Calculated properties

Cl-substituted β-Si3N4(10-10) (3.0 N nm⁻² removed from the bare surface, 3 Cl added per N removed), removal of one surface atom as SiCl4(g), A = 1.32 nm² per surface cell | HSE06//r2SCAN+rVV10 (remark: not checked against measurements; a rebuilt layer, which a real surface needn't reach; an upper bound; this coverage is unstable against its neighbours, or a lower structure was missed) | minimum removal energy over the sites sampled, any ligands coming from the surface 4.71 eV
fluorinated MgO(111) (13.1 bridging F/nm²) after O → 2 F exchange at 2.2 sites per nm², removal of one surface atom as MgF2(g), A = 0.92 nm² per surface cell | HSE06//r2SCAN+rVV10 (remark: not checked against measurements; a rebuilt layer, which a real surface needn't reach; an upper bound) | minimum removal energy over the sites sampled, any ligands coming from the surface 3.09 eV
initially bare Al(110), after adsorbing 13.3 Br per nm², removal of one surface atom as AlBr(g), 0.90 nm² cell | RPBE//r2SCAN+rVV10 (remark: not checked against measurements; a rebuilt layer, which a real surface needn't reach; an upper bound) | minimum removal energy over the sites sampled, any ligands coming from the surface 1.80 eV
clean Cu(100) surface after uptake of 11.8 Cl atoms/nm², removal of one surface atom as Cu(g), A = 1.01 nm² per surface cell | RPBE//r2SCAN+rVV10 (remark: not checked against measurements; a rebuilt layer, which a real surface needn't reach; an upper bound) | minimum removal energy over the sites sampled, any ligands coming from the surface 4.20 eV
clean Ag(100) surface after uptake of 18.1 Cl atoms/nm², removal of one surface atom as AgCl(g), A = 1.33 nm² per surface cell | rev-vdW-DF2//r2SCAN+rVV10 (remark: not checked against measurements; a rebuilt layer, which a real surface needn't reach; an upper bound) | minimum removal energy over the sites sampled, any ligands coming from the surface 2.52 eV
Br/Si(100), coverage 13.5 Br nm⁻², adsorbed on the clean p(2×2) buckled-dimer reconstruction, removal of one surface atom as SiBr4(g), A = 1.18 nm² per surface cell | r2SCAN+rVV10 (remark: not checked against measurements; a rebuilt layer, which a real surface needn't reach; an upper bound) | minimum removal energy over the sites sampled, any ligands coming from the surface 1.32 eV
O/Ge(100), coverage 3.1 O nm⁻², adsorbed on the clean p(2×2) buckled-dimer reconstruction, removal of one surface atom as GeO(g), A = 1.28 nm² per surface cell | HSE06//r2SCAN+rVV10 (remark: not checked against measurements; a rebuilt layer, which a real surface needn't reach; an upper bound) | minimum removal energy over the sites sampled, any ligands coming from the surface 2.44 eV
clean Pt(111) surface after uptake of 30.0 O atoms/nm², removal of one surface atom as PtO2(g), A = 0.80 nm² per surface cell | r2SCAN+rVV10 (remark: not checked against measurements; a rebuilt layer, which a real surface needn't reach; an upper bound; r2SCAN+rVV10's magnetism here may be an artefact) | minimum removal energy over the sites sampled, any ligands coming from the surface 7.85 eV
fluorinated monoclinic ZrO2(001), with 7.5 bridging F per nm², after adsorbing 7.5 HF per nm², removal of one surface atom as ZrF4(g), 1.07 nm² cell | r2SCAN+rVV10 (remark: not checked against measurements; a rebuilt layer, which a real surface needn't reach; an upper bound) | minimum removal energy over the sites sampled, any ligands coming from the surface 4.59 eV
Br/TiN(100) with 11.2 Br atoms nm⁻² adsorbed on the originally clean surface, removal of one surface atom as TiBr4(g), A = 0.71 nm² per surface cell | RPBE//r2SCAN+rVV10 (remark: not checked against measurements; a rebuilt layer, which a real surface needn't reach; an upper bound) | minimum removal energy over the sites sampled, any ligands coming from the surface -1.21 eV
initially bare W(110), after adsorbing 14.2 F per nm², removal of one surface atom as WF4(g), 0.85 nm² cell | RPBE//r2SCAN+rVV10 (remark: not checked against measurements; an upper bound) | minimum removal energy over the sites sampled, any ligands coming from the surface 2.81 eV
initially bare Ni(100), after adsorbing 8.3 N per nm², removal of one surface atom as Ni(g), 0.96 nm² cell | r2SCAN+rVV10 (remark: not checked against measurements; an upper bound; its electronic state is in doubt) | minimum removal energy over the sites sampled, any ligands coming from the surface 5.76 eV
hydroxylated β-Ga2O3(010), with 5.8 terminal OH and 5.8 bridging OH per nm², after adsorbing 1.5 HCl per nm², removal of one surface atom as H2O(g), 1.37 nm² cell | rev-vdW-DF2//r2SCAN+rVV10 (remark: not checked against measurements; an upper bound) | minimum removal energy over the sites sampled, any ligands coming from the surface 0.93 eV
Si0.5Ge0.5(100)-(2×1), initially with one H on each dimer atom, in which 6.5 H per nm² have been swapped for Cl, removal of one surface atom as GeCl(g), A = 1.23 nm² per surface cell | RPBE//r2SCAN+rVV10 (remark: not checked against measurements; an upper bound; one random arrangement of the alloy) | minimum removal energy over the sites sampled, any ligands coming from the surface 3.71 eV
reconstructed fluorinated rutile TiO2(110) surface bearing both bridging and terminal F, with 1.7 HF adsorbed per nm², removal of one surface atom as TiF4(g), A = 1.15 nm² per surface cell | RPBE//r2SCAN+rVV10 (remark: not checked against measurements; a rebuilt layer, which a real surface needn't reach; an upper bound; sensitive to the slab's thickness) | minimum removal energy over the sites sampled, any ligands coming from the surface 0.30 eV
F/InP(110) with 20.4 F atoms nm⁻² adsorbed on the originally clean surface, removal of one surface atom as PF3(g), A = 1.47 nm² per surface cell | r2SCAN+rVV10 (remark: not checked against measurements; a rebuilt layer, which a real surface needn't reach; an upper bound) | minimum removal energy over the sites sampled, any ligands coming from the surface 0.60 eV
initially bare NiSi(010), in the setting Pnma, whose b is the shortest axis, after adsorbing 7.1 Br per nm², removal of one surface atom as NiBr2(g), 1.13 nm² cell | rev-vdW-DF2//r2SCAN+rVV10 (remark: not checked against measurements; a rebuilt layer, which a real surface needn't reach; an upper bound; the starting surface has a lower form) | minimum removal energy over the sites sampled, any ligands coming from the surface 4.22 eV
rearranged form of amorphous InGaZnO4 with OH, after adsorbing 3.4 HF per nm², removal of one surface atom as InF3(g), 1.16 nm² cell | r2SCAN+rVV10 (remark: not checked against measurements; a rebuilt layer, which a real surface needn't reach; an upper bound; one patch of a glass that a learned potential made) | minimum removal energy over the sites sampled, any ligands coming from the surface 5.02 eV
H/RuAl(110) with 8.0 H atoms nm⁻² adsorbed on the originally clean surface, removal of one surface atom as AlH3(g), A = 1.00 nm² per surface cell | r2SCAN+rVV10 (remark: not checked against measurements; an upper bound; r2SCAN+rVV10's magnetism here may be an artefact) | minimum removal energy over the sites sampled, any ligands coming from the surface 7.70 eV
clean Mo(100), removal of one surface atom as Mo(g), A = 0.79 nm² per surface cell | rev-vdW-DF2//r2SCAN+rVV10 (remark: not checked against measurements; an upper bound; r2SCAN+rVV10's magnetism here may be an artefact) | minimum removal energy over the sites sampled, any ligands coming from the surface 7.12 eV
amorphous HfO2 with 6.7 OH/nm² after adsorption of 5.0 HF/nm², removal of one surface atom as HfF4(g), A = 1.20 nm² per surface cell | RPBE//r2SCAN+rVV10 (remark: not checked against measurements; a rebuilt layer, which a real surface needn't reach; an upper bound; one patch of a glass that a learned potential made) | minimum removal energy over the sites sampled, any ligands coming from the surface 1.53 eV
restructured a-Al2O3 with F after adsorption of 5.4 HF molecules per nm², removal of one surface atom as H2O(g), A = 1.11 nm² per surface cell | HSE06//r2SCAN+rVV10 (remark: not checked against measurements; a rebuilt layer, which a real surface needn't reach; an upper bound; one patch of a glass that a learned potential made) | minimum removal energy over the sites sampled, any ligands coming from the surface 0.90 eV
rearranged, fluorinated (10-10) surface of wurtzite ZnO with fluorine on it, after exchange of 1.5 oxygen atoms per square nanometer for 2 F each, removal of one surface atom as ZnF2(g), A = 1.34 nm² per surface cell | HSE06//r2SCAN+rVV10 (remark: not checked against measurements; a rebuilt layer, which a real surface needn't reach; an upper bound) | minimum removal energy over the sites sampled, any ligands coming from the surface 2.52 eV
restructured a-SiO2 with F after adsorption of 1.4 HF molecules per nm², removal of one surface atom as SiF4(g), A = 1.45 nm² per surface cell | RPBE//r2SCAN+rVV10 (remark: not checked against measurements; a rebuilt layer, which a real surface needn't reach; an upper bound; one patch of a glass that a learned potential made) | minimum removal energy over the sites sampled, any ligands coming from the surface 1.65 eV
4H-SiC(0001), with one H on each top Si atom, after adsorbing 4.1 HCl per nm², removal of one surface atom as SiHCl2(g), A = 0.98 nm² per surface cell | HSE06//r2SCAN+rVV10 (remark: not checked against measurements; a rebuilt layer, which a real surface needn't reach; an upper bound; on the hexagonally stacked one of this polytype's two terraces) | minimum removal energy over the sites sampled, any ligands coming from the surface 3.57 eV
Ir(111), with a quarter layer of O in fcc hollows (2×2), after adsorbing 7.9 Cl per nm², removal of one surface atom as IrCl3(g), A = 1.02 nm² per surface cell | r2SCAN+rVV10 (remark: not checked against measurements; an upper bound) | minimum removal energy over the sites sampled, any ligands coming from the surface 4.13 eV
SnO2(110) (rutile, initially clean) + 7.0 HCl(ads) per nm², removal of one surface atom as H2O(g), A = 1.29 nm² per surface cell | rev-vdW-DF2//r2SCAN+rVV10 (remark: not checked against measurements; a rebuilt layer, which a real surface needn't reach; an upper bound; sensitive to the slab's thickness) | minimum removal energy over the sites sampled, any ligands coming from the surface 0.64 eV
Cl-covered cubic TaN(100) at a coverage of 2.6 Cl atoms/nm², starting from the clean surface, removal of one surface atom as TaCl(g), A = 0.77 nm² per surface cell | RPBE//r2SCAN+rVV10 (remark: not checked against measurements; an upper bound; the starting surface has a lower form) | minimum removal energy over the sites sampled, any ligands coming from the surface 7.09 eV
GaN(0001), with OH on three in four of the top Ga atoms and H2O on the rest, after replacing 8.6 OH per nm² by F, removal of one surface atom as GaF3(g), 1.05 nm² cell | r2SCAN+rVV10 (remark: not checked against measurements; an upper bound; the polar slab has an unscreened field; the starting surface has a lower form) | minimum removal energy over the sites sampled, any ligands coming from the surface 6.41 eV
clean Ru(0001) surface after uptake of 7.9 O atoms/nm², removal of one surface atom as RuO3(g), A = 0.76 nm² per surface cell | r2SCAN+rVV10 (remark: not checked against measurements; an upper bound) | minimum removal energy over the sites sampled, any ligands coming from the surface 9.12 eV